Computed values

adsorbed Ta(HCl)(NH)Cl2 species on the N-terminated (10-11) facet of ε-phase TaN / r²SCAN+rVV10//rev-vdW-DF2 (remark: the same calculation in rev-vdW-DF2 missed its lab check; some starts fell apart, so it may be short-lived) / energy of formation from Ta(s), HCl(g), NH3(g) and H2(g): -6.40 eV
EtCp adsorbed on Rh(111) / rev-vdW-DF2 (remark: this method missed its lab check) / ΔE_f [CH4(g)/H2(g) reference]: 4.58 eV